Zn3Ge7P6 (space group P-42m) by r²SCAN → formation energy -0.20 eV per atom